Computed values

Calculations on the (103) surface plane of Hg2SnSiAs4 (I-4) with r2SCAN+rVV10 yield a γ_surf of 0.7 J/m².